Calculated properties

Formula	Space group	Theory	Remark	ΔH_f [eV atom⁻¹]
vanadium telluride VTe2	No. 164	BEEF-vdW	doubtful: it relaxed to a cell whose proportions differ from the given one's by over 8%	-0.28